Computed values

Within MACE-MPA-0 (machine-learned potential), CdHgZn6Te7Se in Cm is found to have a bulk modulus of 44 GPa.
Within hybrid DFT (HSE06), a (0 1 0) slab of monoclinic RbO2 in C2/c, #15 (film 6.8 angstroms in thickness) (remark: doubtful: it includes the strain energy of another functional's geometry) is found to have a surface energy of 0.12 J/m2.
Within DFT-PBEsol, Ca2LaAu2 in P4/mbm is found to have an energy of formation of -0.63 eV/atom.
Within DFT-PBEsol, tetragonal MgZn2SnSe4 in I-42m, #121 is found to have a volume of 26.6 Å³/atom.
Within DFT (LDA), BaZn2SiGeO7 in P21/m is found to have a theoretical band gap of 3.04 eV.
A (1 1 0) slab of tetragonal Sc3AuIn2 in P4/mmm, #123 (film 9.4 angstroms in thickness) was studied in r2SCAN+SOC, where its work function equals 3.86 eV.
monoclinic Co2PdNi6 in C2/m, #12 was studied in SevenNet-l3i5 (machine-learned potential), where its volume equals 11.4 Å³/atom.
Within MACE-MPA-0 (machine-learned potential), monoclinic Ag3O4 in P21/c, #14 is found to have an energy of formation of -0.16 eV/atom.